Computed values

Q: What does ωB97M-V//r2SCAN+rVV10 give for the etch reaction AlF3(s) + 3 H2O(g) → Al(OH)3(g) + 3 HF(g) of AlF3 (bulk) (R-3c) (remark: only r2SCAN+rVV10 has a lab check's verdict)?
A: The overall reaction energy per atom removed is 4.65 eV.

Q: What does DFT (PBEsol) give for the band of the Si-O stretch of OH bonded to Hf and Si (one mode per cell) at the reacting site after the step O-Hf(OMe)3* → O-HfH(OMe)2* + H2C=O (earlier: Hf(OMe)4 monomer binds at O-H and loses OMe as MeOH) on SiO2(101) (α-cristobalite, 4.9 single silanols/nm²) (computational cell 1.6 nm² in area) (remark: not checked against measurements; another conformer than in r2SCAN+rVV10; the product may have lower forms)?
A: The infrared intensity per cell for polarization perpendicular to the surface is 54 km/mol.

Q: What does HSE06 on r2SCAN geometries give for the recoil ejection of OH from the surface of Si0.5Ge0.5(100)-(2×1), with one H on each dimer atom, then modified (added O: 13.1 per nm²) (kick along the outward normal to the group OH as a whole, which has 1 O-Si bond to the surface and whose O lies 0.26 Å below the highest atom, 1.22 nm² cell at 0 K) (remark: not checked against measurements)?
A: The unrelaxed removal energy of neutral OH (all atoms fixed) is 5.81 eV.

Q: What does LAK ΔSCF on r2SCAN geometries give for an O atom (neighbours Zn at 1.89 Å (which has 4 O), Zn at 1.93 Å (4 O), Zn at 1.98 Å (4 O), Zn at 2.07 Å (4 O); 3.54 Å from the defect) at an O vacancy holding two H (charge 0; as two H on metals; the missing O was bonded to 1 Ga and 3 Zn; nearest metals Ga at 1.8 Å, Zn at 2.1 Å, Zn at 2.2 Å, Zn at 3.1 Å and Zn at 3.2 Å) in Ga-Zn-O in the amorphous phase (Ga:Zn at. ratio 1:2) (remark: not checked against measurements; a learned potential made the glass; includes a lasting rearrangement of the glass)?
A: The O 1s XPS binding energy shift vs. the mean over O atoms in the defect-free film is -0.01 eV.

Q: What does r2SCAN on r2SCAN+rVV10 geometries give for a Zr atom (in C11H24N3Zr; bonded to 3 N and 5 C, and to O of the surface) of reacted ZrCp(NMe2)3 (turned into C11H24N3Zr (with H from the slab, on O)) on hydroxylated anatase TiO2(001), with 4.7 terminal OH per nm² (coverage 0.78 per nm²) (remark: the real surface's full reconstruction is left out; other products may be lower)?
A: The ground-state partial charge on Zr from Bader analysis is 2.31 e, the Bader atomic charge q(Zr) in the core-hole final state, hole charge counted is 2.20 e and the core-hole-induced increase in the adsorbate's Bader electron count (overestimates CT) is 0.13.

Q: What does r2SCAN with half a core hole give for an O atom (neighbours Ga at 1.85 Å (which has 4 O), Zn at 2.07 Å (5 O), Zn at 2.12 Å (5 O), In at 2.18 Å (6 O)) in InGaZnO4 in the amorphous phase (defect-free quenched configuration #6, spectral broadening 1 eV, measured ZnO peak used as the energy calibration standard) (remark: not checked against measurements; a learned potential made the glass)?
A: The O K-edge XANES peak height (absolute cross section, peak 1 of 3) is 1.16 Mb, the oxygen K-edge photoabsorption cross section at peak 2 of 3 is 1.09 Mb and the O K-edge XAS peak height (absolute cross section, 3rd of 3 peaks) is 0.58 Mb.

Q: What does DD-RSH-CAM give for Co on Zn's site in MgZn7Se8 (F-43m) (an ordered alloy, on the 4b site with 4 Se neighbours at a mean 2.47 Å)?
A: The d_min(Co–Se), q = 0 is 2.48 Å and the Δr(Co) from the lattice site, q = 0 is 0.01 Å.

Task: estimate the r2SCAN + Kubo-Greenwood on PBEsol geometries result for randomly distributed Al vacancies in cubic RuAl (Pm-3m) (12% Al-site defects, equivalent to 6.1 in every 100 lattice sites, spins initialized ferromagnetically, lattice vibrations neglected, direction-averaged) (remark: this functional tends to overestimate metals' moments; relaxed without spin).
Answer: single-spin-channel residual resistivity ρ0 (spin parallel to the initial magnetisation) 82 uOhm cm and ρ0↓ (↓ = spin antiparallel to the starting moments) 92 uOhm cm

Task: estimate the transition-state theory on ωB97M-V//r2SCAN+rVV10 result for the reaction PH3(g) → PH2* + H* (dissociative adsorption; PH2 goes to the Ga atom and H to the As atom) at two bonded surface atoms (bare Ga and bare As) on clean GaAs(110), strained by +3.0% in its plane (1.44 nm² cell) (remark: r2SCAN+rVV10 missed its lab check on barriers).
Answer: log rate (base 10, s⁻¹ per free site) with the gas at 1 Torr as the initial state, at 400 °C -3.6, log rate (base 10, s⁻¹ per free site) with the gas at 1 Torr as the initial state, at 550 °C -2.5, log rate (base 10, s⁻¹ per free site) with the gas at 1 Torr as the initial state, at 700 °C -1.6, log₁₀ of the first-order rate constant for reaction from the adsorbed state, in s⁻¹, at 400 °C 1.2, log₁₀ of the first-order rate constant for reaction from the adsorbed state, in s⁻¹, at 550 °C 3.3 and log₁₀ of the first-order rate constant for reaction from the adsorbed state, in s⁻¹, at 700 °C 4.7

Task: estimate the DD-r2SCAN + one-dimensional multiphonon theory with HSE06 coupling result for As on Ge's site next to P on Ge's site in diamond-cubic Ge (Fd-3m) (net spin 1 μB at charge +1 and 0 μB at charge 0, in a metastable form at charge 0) (remark: the pair isn't bound at some charges; from an extrapolated curve; other routes probably dominate; such values missed their lab check badly, and real capture can be far faster).
Answer: direct multiphonon electron capture cross-section at room temperature, charge state +1 4.1e-15 cm²

Q: What does DD-PBE0 on HSE06 geometries give for a nearest-neighbor V_Ga–Be_Ga pair in β-Ga2O3 (charge -1, spin 1/2, on the Ga site with 4 O at a mean 1.84 Å and the Ga site with 6 O at a mean 2.00 Å, about C1 symmetry, nucleus: Ga with 4 O at 1.80 to 1.97 Å, 2.78 Å from the atom with the most spin) (remark: this charge is never the stable one; the ground state is unsure; the isotropic part lacks core polarization)?
A: The Fermi contact term for ⁶⁹Ga is -42.1 MHz and the b(⁶⁹Ga) (axial hf term, A∥ = a + 2b) is 1.77 MHz.

Q: What does all-electron r2SCAN ΔSCF on r2SCAN+rVV10 geometries give for an N atom (bonded to O and F) of gaseous nitrosyl fluoride (FNO) (free molecule)?
A: The XPS chemical shift of N 1s vs. N bonded to 3 H in NH3(g) is 7.52 eV.